Simulation summary

Compound, Symmetry, Functional, Result
InIr2Mg8, No. 8, r2SCAN meta-GGA, unscreened Drude plasma frequency ħω_p 4.12 eV; lowest principal unscreened plasma frequency 3.78 eV; lowest bulk plasmon energy 12.56 eV; plasmonic quality factor −ε1/ε2 at 633 nm 0.47; total solar absorptance of an opaque surface 31 %; daylight transmission at 10 nm thickness 24 %
Zr2IrGe2, C2/m, r2SCAN meta-GGA, avg. Bader charge (Zr) 1.56 e; avg. Bader charge (Ir) -1.65 e; avg. Bader charge (Ge) -0.73 e
Cu2RuTi3, No. 123, r2SCAN meta-GGA, absorptive part ε2 of the interband dielectric function averaged from 800 to 2500 nm 31
PtNaKH6, No. 149, r2SCAN meta-GGA, ΔE_hull 77 meV per atom; cohesion energy 2.78 eV/atom; D_calc 3.36 g/cm^3; E_form (SOC) -0.385 eV/atom
PdPt2Ga2, R-3m, r2SCAN meta-GGA, Ga 4p orbital occupancy per atom 2.1; occupied Ga 4p band centre relative to EF -4.63 eV
Ga2Pd9Sb, No. 123, r2SCAN meta-GGA, N(EF) 0.67 per eV per atom
CaFe2HP3O12, No. 14, r2SCAN+U, ΔEf -2.38 eV/atom
Ti3Cr2Ca3O12, No. 230, HSE06 hybrid DFT, calculated Eg (direct) 4.52 eV